Q: What does PET-OMat-S (machine-learned potential) give for FeSc3N in Pm-3m?
A: The VRH shear modulus G is 60.01 GPa, the VRH-averaged elastic modulus E is 148.5 GPa, the elastic modulus C11 is 174.4 GPa, the elastic modulus C12 is 53.86 GPa, the elastic modulus C44 is 59.86 GPa and the ν (Hill average) is 0.237.

Task: estimate the DFT (PBEsol) result for LiSr2AsO in P4/mmm.
Answer: VRH shear modulus G 43.92 GPa, VRH-averaged elastic modulus E 104.9 GPa, elastic modulus C11 130.0 GPa, elastic modulus C12 27.61 GPa, elastic modulus C13 27.57 GPa and elastic modulus C33 94.86 GPa